{"compound": "Li2SnGe2", "space_group": "P4/mbm", "method": "r²SCAN", "E_form [eV/atom]": -0.15}